1. Mo [Im-3m], freestanding (110) thin film (t = 0.67 nm), 3 atomic layers, with 7.1 Cl atoms/nm² adsorbed in an ordered layer on the top face: DFT-r2SCAN (remark: not checked against measurements; the adsorbed atoms are so close that they probably repel and overlap) energy of adsorption per chlorine atom from 1/2 Cl$_2$, negative when bound, neglecting zero-point vibrations -2.87 eV
2. Rh [Fm-3m], freestanding (110) thin film (t = 0.67 nm), 5 atomic layers, with 9.8 Cl atoms/nm² adsorbed in an ordered layer on the top face: RPBE on rescaled r²SCAN geometries (remark: not checked against measurements; the adsorbed atoms are so close that they probably repel and overlap) energy of adsorption per chlorine atom from 1/2 Cl$_2$, negative when bound, neglecting zero-point vibrations -0.90 eV